At the HSE06 on r2SCAN geometries level, slip by 1/3[11-20] on (0001) in Al2O3 [R-3c] (cut between adjacent atomic planes with a spacing of 0.48 Å) (remark: not checked against measurements) shows a unstable stacking fault energy (relaxed only along the normal) of 3853 mJ/m².